DFT results

| Compound | Case | Theory | Remark | Result |
|---|---|---|---|---|
| near-interfacial H_i defect in an a-HfO₂/a-Al₂O₃ stack | 0.8 Å from interface 2 in a-Al₂O₃, bonded to 1 O for q = +1 and to 2 Hf for q = -1 | HSE06 | one site in one model; not converged with the cell's size; its depth differs with its charge; this method missed its lab check | (+1/-1) charge transition level above the a-HfO₂ VBM 3.37 eV; E_CBM(a-HfO₂) − ε(+1/-1) 2.19 eV; (+1/-1) charge transition level above the a-Al₂O₃ VBM 3.15 eV; E_CBM(a-Al₂O₃) − ε(+1/-1) 2.28 eV |
| near-interfacial O_i defect in an a-HfO₂/a-SiO₂ stack | 2.2 Å into the amorphous SiO2 from interface 2, bonded to 1 O + 1 Si at charge 0, bonded to 1 Hf + 1 Si at charge -2 | HSE06 | one site in one model; a metastable level; includes a wider rearrangement of the stack; the defect moves or rebonds away from this site; not converged with the cell's size; this method missed its lab check | (0/-1) charge transition level above the a-HfO₂ VBM 1.82 eV; E_CBM(a-HfO₂) − ε(0/-1) 3.73 eV; (0/-1) charge transition level above the a-SiO₂ VBM 2.31 eV; E_CBM(a-SiO₂) − ε(0/-1) 5.16 eV; (-1/-2) charge transition level above the a-HfO₂ VBM 1.09 eV; E_CBM(a-HfO₂) − ε(-1/-2) 4.47 eV |